Relaxed structures from a DFT study of Zr(CH2)(CH3)Cp2 adsorbed on Al-terminated D023-ZrAl3(110)

They can include metastable forms and reference structures, such as a clean host or a free molecule. Learned potentials proposed many of the starting structures, and made any amorphous part.

A slab (Al110C12H15Zr31), relaxed in rev-vdW-DF2 with the first 80 atoms held:
168
Lattice="16.5987 0 0 -7.5872 14.7631 0 0 0 27.5" pbc="T T F"
Al 8.299 0 6
Al 15.389 0.738 6
Al 5.881 1.476 6
Al 12.971 2.215 6
Al 3.462 2.953 6
Al 10.552 3.691 6
Al 1.044 4.429 6
Al 8.134 5.167 6
Al -1.375 5.905 6
Al 5.715 6.643 6
Al -3.794 7.382 6
Al 3.296 8.12 6
Al 10.386 8.858 6
Al 0.878 9.596 6
Al 7.968 10.334 6
Al -1.541 11.072 6
Al 5.549 11.81 6
Al -3.959 12.549 6
Al 3.131 13.287 6
Al -6.378 14.025 6
Al 3.546 0.37 7.417
Zr 10.692 1.2 7.417
Zr 1.07 1.753 7.417
Al 8.216 2.583 7.417
Al -1.292 3.323 7.417
Zr 5.854 4.153 7.417
Zr 12.831 4.705 7.417
Al 3.379 5.535 7.417
Al 10.47 6.275 7.417
Zr 1.017 7.105 7.417
Zr 7.994 7.658 7.417
Al -1.458 8.488 7.417
Al 5.633 9.228 7.417
Zr -3.82 10.058 7.417
Zr 3.157 10.611 7.417
Al 10.303 11.441 7.417
Al 0.796 12.181 7.417
Zr 7.942 13.011 7.417
Zr -1.68 13.563 7.417
Al 5.466 14.393 7.417
Al 8.299 0 8.834
Al 15.389 0.738 8.834
Al 5.881 1.476 8.834
Al 12.971 2.215 8.834
Al 3.462 2.953 8.834
Al 10.552 3.691 8.834
Al 1.044 4.429 8.834
Al 8.134 5.167 8.834
Al -1.375 5.905 8.834
Al 5.715 6.643 8.834
Al -3.794 7.382 8.834
Al 3.296 8.12 8.834
Al 10.386 8.858 8.834
Al 0.878 9.596 8.834
Al 7.968 10.334 8.834
Al -1.541 11.072 8.834
Al 5.549 11.81 8.834
Al -3.959 12.549 8.834
Al 3.131 13.287 8.834
Al -6.378 14.025 8.834
Zr 3.488 0.276 10.25
Al 10.634 1.106 10.25
Al 1.127 1.846 10.25
Zr 8.273 2.676 10.25
Zr -1.349 3.229 10.25
Al 5.797 4.059 10.25
Al 12.889 4.799 10.25
Zr 3.436 5.629 10.25
Zr 10.413 6.182 10.25
Al 0.96 7.012 10.25
Al 8.051 7.752 10.25
Zr -1.401 8.582 10.25
Zr 5.576 9.134 10.25
Al -3.877 9.964 10.25
Al 3.214 10.704 10.25
Zr 10.36 11.534 10.25
Zr 0.738 12.087 10.25
Al 7.885 12.917 10.25
Al -1.623 13.657 10.25
Zr 5.523 14.487 10.25
Al 8.301 0.006 11.585
Al 5.884 1.478 11.589
Al 3.465 2.95 11.579
Al 1.046 4.435 11.581
Al -1.378 5.904 11.588
Al 12.8 7.377 11.585
Al 10.386 8.856 11.59
Al 7.972 10.334 11.579
Al 5.545 11.806 11.581
Al 3.13 13.291 11.585
Al 15.392 0.736 11.69
Al 12.982 2.207 11.726
Al 10.528 3.706 11.721
Al 8.143 5.162 11.701
Al 5.698 6.653 11.723
Al 3.311 8.111 11.723
Al 0.861 9.606 11.723
Al -1.523 11.061 11.726
Al -3.972 12.556 11.723
Al -6.352 14.009 11.719
Zr 1.093 1.768 13.041
Zr 5.844 4.145 13.045
Zr 7.994 7.672 13.041
Zr 7.939 12.983 13.041
Zr 10.688 1.213 13.062
Zr 12.819 4.705 13.056
Zr 1.007 7.095 13.054
Zr -3.829 10.04 13.057
Zr 3.161 10.624 13.053
Zr -1.669 13.578 13.056
Al 8.253 2.654 13.298
Al 10.425 6.211 13.287
Al 3.507 0.295 13.403
Al -1.36 3.217 13.415
Al 3.422 5.614 13.406
Al -1.414 8.562 13.409
Al 5.581 9.154 13.406
Al 10.351 11.507 13.403
Al 0.749 12.106 13.41
Al 5.532 14.508 13.43
Al 8.308 -0.001 14.229
Al 5.88 1.484 14.242
Al 3.469 2.957 14.228
Al 1.037 4.428 14.227
Al -1.39 5.887 14.231
Al -3.788 7.371 14.23
Al 10.379 8.851 14.245
Al 7.966 10.325 14.228
Al 5.547 11.818 14.226
Al 3.14 13.305 14.225
Al 15.465 0.694 14.473
Al 8.1 5.189 14.547
Al -6.348 14.006 14.548
Al 5.7 6.654 14.559
Al 3.306 8.114 14.551
Al 0.861 9.606 14.557
Al -1.529 11.065 14.556
Al -3.967 12.553 14.551
Al 13.013 2.2 14.719
Al 10.512 3.713 14.663
C 9.301 4.53 16.155
H 9.403 5.58 16.464
H 8.381 4.09 16.574
C 13.046 2.233 16.739
H 8.133 1.941 16.809
H 11.437 6.583 16.793
H 10.339 0.458 16.918
H 12.941 3.323 16.909
H 12.167 1.633 17.02
H 13.891 1.9 17.361
H 13.607 5.196 17.486
C 9.994 1.122 17.71
C 8.82 1.903 17.654
C 11.551 6.007 17.71
Zr 10.787 3.552 17.756
C 12.691 5.26 18.07
C 10.579 5.858 18.738
H 9.598 6.328 18.766
C 8.716 2.64 18.862
C 10.624 1.359 18.968
H 7.918 3.332 19.125
H 11.538 0.891 19.327
C 12.432 4.619 19.315
C 9.822 2.282 19.684
C 11.134 5.016 19.738
H 13.12 3.977 19.862
H 10.005 2.626 20.697
H 10.659 4.757 20.679

A slab (Al110C12H15Zr31), relaxed in rev-vdW-DF2 with the first 80 atoms held:
168
Lattice="16.5987 0 0 -7.5872 14.7631 0 0 0 27.5" pbc="T T F"
Al 8.299 0 6
Al 15.389 0.738 6
Al 5.881 1.476 6
Al 12.971 2.215 6
Al 3.462 2.953 6
Al 10.552 3.691 6
Al 1.044 4.429 6
Al 8.134 5.167 6
Al -1.375 5.905 6
Al 5.715 6.643 6
Al -3.794 7.382 6
Al 3.296 8.12 6
Al 10.386 8.858 6
Al 0.878 9.596 6
Al 7.968 10.334 6
Al -1.541 11.072 6
Al 5.549 11.81 6
Al -3.959 12.549 6
Al 3.131 13.287 6
Al -6.378 14.025 6
Al 3.546 0.37 7.417
Zr 10.692 1.2 7.417
Zr 1.07 1.753 7.417
Al 8.216 2.583 7.417
Al -1.292 3.323 7.417
Zr 5.854 4.153 7.417
Zr 12.831 4.705 7.417
Al 3.379 5.535 7.417
Al 10.47 6.275 7.417
Zr 1.017 7.105 7.417
Zr 7.994 7.658 7.417
Al -1.458 8.488 7.417
Al 5.633 9.228 7.417
Zr -3.82 10.058 7.417
Zr 3.157 10.611 7.417
Al 10.303 11.441 7.417
Al 0.796 12.181 7.417
Zr 7.942 13.011 7.417
Zr -1.68 13.563 7.417
Al 5.466 14.393 7.417
Al 8.299 0 8.834
Al 15.389 0.738 8.834
Al 5.881 1.476 8.834
Al 12.971 2.215 8.834
Al 3.462 2.953 8.834
Al 10.552 3.691 8.834
Al 1.044 4.429 8.834
Al 8.134 5.167 8.834
Al -1.375 5.905 8.834
Al 5.715 6.643 8.834
Al -3.794 7.382 8.834
Al 3.296 8.12 8.834
Al 10.386 8.858 8.834
Al 0.878 9.596 8.834
Al 7.968 10.334 8.834
Al -1.541 11.072 8.834
Al 5.549 11.81 8.834
Al -3.959 12.549 8.834
Al 3.131 13.287 8.834
Al -6.378 14.025 8.834
Zr 3.488 0.276 10.25
Al 10.634 1.106 10.25
Al 1.127 1.846 10.25
Zr 8.273 2.676 10.25
Zr -1.349 3.229 10.25
Al 5.797 4.059 10.25
Al 12.889 4.799 10.25
Zr 3.436 5.629 10.25
Zr 10.413 6.182 10.25
Al 0.96 7.012 10.25
Al 8.051 7.752 10.25
Zr -1.401 8.582 10.25
Zr 5.576 9.134 10.25
Al -3.877 9.964 10.25
Al 3.214 10.704 10.25
Zr 10.36 11.534 10.25
Zr 0.738 12.087 10.25
Al 7.885 12.917 10.25
Al -1.623 13.657 10.25
Zr 5.523 14.487 10.25
Al 8.299 0 11.582
Al 5.878 1.475 11.582
Al 3.463 2.954 11.59
Al 1.048 4.43 11.582
Al -1.375 5.903 11.579
Al -3.794 7.382 11.582
Al 10.387 8.861 11.582
Al 7.966 10.333 11.59
Al 5.55 11.807 11.581
Al 3.133 13.288 11.581
Al 15.374 0.748 11.723
Al 12.987 2.204 11.721
Al 10.536 3.701 11.721
Al 8.145 5.16 11.724
Al 5.695 6.656 11.717
Al 3.321 8.105 11.724
Al 0.866 9.603 11.726
Al -1.523 11.062 11.723
Al -3.974 12.558 11.722
Al -6.361 14.015 11.723
Zr 1.015 7.093 13.047
Zr 3.166 10.616 13.048
Zr 10.686 1.19 13.051
Zr 1.08 1.766 13.056
Zr 5.847 4.146 13.053
Zr 12.838 4.715 13.051
Zr 7.999 7.669 13.05
Zr -3.824 10.048 13.053
Zr 7.934 12.996 13.056
Zr -1.673 13.572 13.053
Al 3.418 5.604 13.299
Al 5.589 9.163 13.296
Al 3.502 0.296 13.408
Al 8.266 2.663 13.409
Al -1.34 3.244 13.408
Al 10.422 6.194 13.409
Al -1.408 8.567 13.403
Al 10.349 11.514 13.409
Al 0.749 12.102 13.4
Al 5.513 14.472 13.409
Al 8.3 -0.001 14.231
Al 5.885 1.482 14.228
Al 3.468 2.954 14.245
Al 1.036 4.427 14.228
Al -1.373 5.907 14.221
Al -3.792 7.381 14.23
Al 10.384 8.852 14.228
Al 7.969 10.328 14.247
Al 5.554 11.818 14.227
Al 3.131 13.282 14.224
Al 15.38 0.745 14.554
Al 12.982 2.208 14.556
Al 10.545 3.695 14.553
Al 8.146 5.16 14.565
Al 5.749 6.635 14.59
Al 0.867 9.607 14.556
Al -1.527 11.065 14.561
Al -3.97 12.556 14.556
Al -6.364 14.017 14.554
Al 3.248 8.135 14.658
C 4.526 7.401 16.105
H 3.81 10.606 16.381
H 4.419 6.414 16.602
H 0.766 7.061 16.555
H 5.306 8.029 16.582
H 2.529 5.067 16.963
C 3.728 10.373 17.442
C 1.231 6.811 17.507
C 2.167 5.76 17.723
H 1.517 10.46 17.769
Zr 3.405 7.947 18.127
H 5.851 10.048 18.06
C 2.513 10.281 18.172
C 4.795 10.081 18.324
C 1.012 7.461 18.745
H 5.349 5.998 18.933
H 0.342 8.301 18.911
C 2.522 5.763 19.094
H 6.076 7.614 19.122
C 5.16 7.025 19.289
C 2.84 9.955 19.518
H 3.214 5.081 19.579
C 4.249 9.826 19.61
C 1.822 6.824 19.725
H 2.135 9.831 20.336
H 4.993 6.97 20.376
H 4.811 9.572 20.503
H 1.887 7.092 20.778

A slab (Al110C12H15Zr31), relaxed in rev-vdW-DF2 with the first 80 atoms held:
168
Lattice="16.5987 0 0 -7.5872 14.7631 0 0 0 27.5" pbc="T T F"
Al 8.299 0 6
Al 15.389 0.738 6
Al 5.881 1.476 6
Al 12.971 2.215 6
Al 3.462 2.953 6
Al 10.552 3.691 6
Al 1.044 4.429 6
Al 8.134 5.167 6
Al -1.375 5.905 6
Al 5.715 6.643 6
Al -3.794 7.382 6
Al 3.296 8.12 6
Al 10.386 8.858 6
Al 0.878 9.596 6
Al 7.968 10.334 6
Al -1.541 11.072 6
Al 5.549 11.81 6
Al -3.959 12.549 6
Al 3.131 13.287 6
Al -6.378 14.025 6
Al 3.546 0.37 7.417
Zr 10.692 1.2 7.417
Zr 1.07 1.753 7.417
Al 8.216 2.583 7.417
Al -1.292 3.323 7.417
Zr 5.854 4.153 7.417
Zr 12.831 4.705 7.417
Al 3.379 5.535 7.417
Al 10.47 6.275 7.417
Zr 1.017 7.105 7.417
Zr 7.994 7.658 7.417
Al -1.458 8.488 7.417
Al 5.633 9.228 7.417
Zr -3.82 10.058 7.417
Zr 3.157 10.611 7.417
Al 10.303 11.441 7.417
Al 0.796 12.181 7.417
Zr 7.942 13.011 7.417
Zr -1.68 13.563 7.417
Al 5.466 14.393 7.417
Al 8.299 0 8.834
Al 15.389 0.738 8.834
Al 5.881 1.476 8.834
Al 12.971 2.215 8.834
Al 3.462 2.953 8.834
Al 10.552 3.691 8.834
Al 1.044 4.429 8.834
Al 8.134 5.167 8.834
Al -1.375 5.905 8.834
Al 5.715 6.643 8.834
Al -3.794 7.382 8.834
Al 3.296 8.12 8.834
Al 10.386 8.858 8.834
Al 0.878 9.596 8.834
Al 7.968 10.334 8.834
Al -1.541 11.072 8.834
Al 5.549 11.81 8.834
Al -3.959 12.549 8.834
Al 3.131 13.287 8.834
Al -6.378 14.025 8.834
Zr 3.488 0.276 10.25
Al 10.634 1.106 10.25
Al 1.127 1.846 10.25
Zr 8.273 2.676 10.25
Zr -1.349 3.229 10.25
Al 5.797 4.059 10.25
Al 12.889 4.799 10.25
Zr 3.436 5.629 10.25
Zr 10.413 6.182 10.25
Al 0.96 7.012 10.25
Al 8.051 7.752 10.25
Zr -1.401 8.582 10.25
Zr 5.576 9.134 10.25
Al -3.877 9.964 10.25
Al 3.214 10.704 10.25
Zr 10.36 11.534 10.25
Zr 0.738 12.087 10.25
Al 7.885 12.917 10.25
Al -1.623 13.657 10.25
Zr 5.523 14.487 10.25
Al 5.885 1.477 11.582
Al 3.462 2.953 11.582
Al 1.04 4.427 11.581
Al -1.375 5.908 11.591
Al -3.791 7.383 11.592
Al 10.386 8.855 11.583
Al 7.966 10.333 11.582
Al 5.548 11.814 11.582
Al 3.127 13.285 11.59
Al 0.712 14.759 11.584
Al 15.373 0.749 11.721
Al 12.987 2.206 11.724
Al 10.538 3.702 11.724
Al 8.151 5.158 11.722
Al 5.699 6.653 11.722
Al 3.311 8.113 11.726
Al 0.86 9.606 11.709
Al -1.513 11.056 11.726
Al -3.966 12.554 11.713
Al -6.361 14.014 11.721
Zr 1.012 7.093 13.045
Zr -3.823 10.049 13.044
Zr 10.683 1.187 13.056
Zr 1.076 1.762 13.053
Zr 5.849 4.143 13.052
Zr 12.842 4.722 13.06
Zr 8 7.669 13.054
Zr 3.158 10.622 13.055
Zr 7.933 13.001 13.051
Zr -1.675 13.565 13.06
Al -1.423 8.55 13.274
Al 0.752 12.117 13.297
Al 3.495 0.29 13.413
Al 8.263 2.663 13.408
Al -1.336 3.25 13.408
Al 3.429 5.614 13.405
Al 10.426 6.204 13.408
Al 5.582 9.146 13.41
Al 10.348 11.517 13.403
Al 5.511 14.468 13.406
Al 8.296 0.009 14.232
Al 5.879 1.473 14.225
Al 3.462 2.953 14.231
Al 1.048 4.434 14.227
Al -1.367 5.911 14.249
Al 10.393 8.865 14.23
Al 7.967 10.335 14.232
Al 5.546 11.806 14.227
Al 3.132 13.285 14.245
Al -3.792 7.392 14.25
Al -3.981 12.546 14.536
Al -6.376 14.019 14.549
Al 15.375 0.747 14.555
Al 12.984 2.207 14.554
Al 10.541 3.701 14.555
Al 8.147 5.162 14.557
Al 5.705 6.648 14.555
Al 3.302 8.109 14.567
Al 0.901 9.574 14.564
Al -1.58 11.098 14.644
C -0.413 10.217 16.088
H -0.59 9.174 16.388
H 0.441 10.675 16.64
H 0.697 12.95 16.763
H -1.838 13.809 16.825
H -3.986 10.381 17.107
H -3.748 12.155 17.105
H -2.023 7.773 17.61
C 0.05 12.952 17.64
C -3.602 11.232 17.696
C -1.286 13.413 17.676
Zr -1.384 10.897 18.153
H 0.49 8.306 18.458
C -1.751 8.38 18.473
H -4.233 11.331 18.596
C -0.431 8.661 18.918
C 0.39 12.475 18.935
C -1.775 13.248 19
H 1.353 12.068 19.235
H -3.739 9.007 19.272
C -2.656 9.034 19.343
H -2.77 13.512 19.347
C -0.738 12.681 19.781
C -0.521 9.498 20.056
C -1.901 9.737 20.315
H 0.316 9.882 20.633
H -0.789 12.449 20.841
H -2.306 10.337 21.126

A slab (Al110C12H15Zr31), relaxed in rev-vdW-DF2 with the first 80 atoms held:
168
Lattice="16.5987 0 0 -7.5872 14.7631 0 0 0 27.5" pbc="T T F"
Al 8.299 0 6
Al 15.389 0.738 6
Al 5.881 1.476 6
Al 12.971 2.215 6
Al 3.462 2.953 6
Al 10.552 3.691 6
Al 1.044 4.429 6
Al 8.134 5.167 6
Al -1.375 5.905 6
Al 5.715 6.643 6
Al -3.794 7.382 6
Al 3.296 8.12 6
Al 10.386 8.858 6
Al 0.878 9.596 6
Al 7.968 10.334 6
Al -1.541 11.072 6
Al 5.549 11.81 6
Al -3.959 12.549 6
Al 3.131 13.287 6
Al -6.378 14.025 6
Al 3.546 0.37 7.417
Zr 10.692 1.2 7.417
Zr 1.07 1.753 7.417
Al 8.216 2.583 7.417
Al -1.292 3.323 7.417
Zr 5.854 4.153 7.417
Zr 12.831 4.705 7.417
Al 3.379 5.535 7.417
Al 10.47 6.275 7.417
Zr 1.017 7.105 7.417
Zr 7.994 7.658 7.417
Al -1.458 8.488 7.417
Al 5.633 9.228 7.417
Zr -3.82 10.058 7.417
Zr 3.157 10.611 7.417
Al 10.303 11.441 7.417
Al 0.796 12.181 7.417
Zr 7.942 13.011 7.417
Zr -1.68 13.563 7.417
Al 5.466 14.393 7.417
Al 8.299 0 8.834
Al 15.389 0.738 8.834
Al 5.881 1.476 8.834
Al 12.971 2.215 8.834
Al 3.462 2.953 8.834
Al 10.552 3.691 8.834
Al 1.044 4.429 8.834
Al 8.134 5.167 8.834
Al -1.375 5.905 8.834
Al 5.715 6.643 8.834
Al -3.794 7.382 8.834
Al 3.296 8.12 8.834
Al 10.386 8.858 8.834
Al 0.878 9.596 8.834
Al 7.968 10.334 8.834
Al -1.541 11.072 8.834
Al 5.549 11.81 8.834
Al -3.959 12.549 8.834
Al 3.131 13.287 8.834
Al -6.378 14.025 8.834
Zr 3.488 0.276 10.25
Al 10.634 1.106 10.25
Al 1.127 1.846 10.25
Zr 8.273 2.676 10.25
Zr -1.349 3.229 10.25
Al 5.797 4.059 10.25
Al 12.889 4.799 10.25
Zr 3.436 5.629 10.25
Zr 10.413 6.182 10.25
Al 0.96 7.012 10.25
Al 8.051 7.752 10.25
Zr -1.401 8.582 10.25
Zr 5.576 9.134 10.25
Al -3.877 9.964 10.25
Al 3.214 10.704 10.25
Zr 10.36 11.534 10.25
Zr 0.738 12.087 10.25
Al 7.885 12.917 10.25
Al -1.623 13.657 10.25
Zr 5.523 14.487 10.25
Al 8.3 0.003 11.582
Al 5.88 1.475 11.59
Al 3.463 2.948 11.582
Al 1.046 4.43 11.579
Al -1.375 5.906 11.582
Al 12.802 7.38 11.582
Al 10.387 8.86 11.591
Al 7.972 10.336 11.579
Al 5.55 11.808 11.582
Al 3.131 13.287 11.582
Al 15.378 0.744 11.727
Al 12.989 2.203 11.723
Al 10.538 3.7 11.722
Al 8.15 5.156 11.723
Al 5.7 6.652 11.723
Al 3.313 8.11 11.721
Al 0.862 9.606 11.721
Al -1.529 11.065 11.724
Al -3.979 12.561 11.717
Al -6.353 14.01 11.725
Zr 1.08 1.76 13.046
Zr 10.687 1.189 13.053
Zr 5.847 4.137 13.056
Zr 12.839 4.714 13.053
Zr 1.012 7.095 13.051
Zr 8.004 7.67 13.055
Zr -3.827 10.05 13.052
Zr 3.164 10.62 13.051
Zr 7.942 12.999 13.052
Zr -1.677 13.573 13.052
Al 3.503 0.306 13.296
Al 10.343 11.51 13.3
Al 8.263 2.655 13.408
Al -1.339 3.241 13.404
Al 3.426 5.614 13.408
Al 10.426 6.2 13.409
Al -1.408 8.568 13.409
Al 5.584 9.149 13.408
Al 0.748 12.1 13.409
Al 5.515 14.47 13.399
Al 5.883 1.47 14.245
Al 3.462 2.959 14.229
Al 1.044 4.427 14.22
Al -1.374 5.904 14.23
Al -3.79 7.386 14.228
Al 10.392 8.86 14.248
Al 7.962 10.324 14.223
Al 5.555 11.813 14.225
Al 3.132 13.286 14.231
Al 0.71 14.757 14.228
Al 15.376 0.741 14.558
Al 12.985 2.205 14.561
Al 10.541 3.697 14.556
Al 8.147 5.158 14.554
Al 5.705 6.649 14.554
Al 3.308 8.113 14.556
Al 0.871 9.601 14.553
Al -1.528 11.065 14.565
Al -3.932 12.529 14.592
Al -6.415 14.059 14.661
C -5.158 13.287 16.108
H 8.429 12.215 16.412
H 1.122 1.961 16.469
H -5.333 12.309 16.601
H -4.335 13.86 16.584
H 3.662 1.356 17.136
C 1.472 1.69 17.464
C 8.54 12.467 17.466
H 7.338 14.348 17.619
C 2.811 1.363 17.816
C 7.975 13.606 18.099
Zr -6.159 14.012 18.138
H 9.856 10.842 18.252
C 9.286 11.751 18.431
C 0.677 1.597 18.631
H -0.391 1.793 18.69
H -3.506 13.288 18.95
H -4.548 11.85 19.114
C 2.842 1.076 19.203
C -4.492 12.935 19.296
C 8.359 13.574 19.469
C 1.522 1.206 19.707
C 9.176 12.434 19.671
H 3.718 0.799 19.78
H 8.072 14.296 20.229
H -4.532 13.09 20.387
H 9.64 12.136 20.607
H 1.218 1.047 20.739
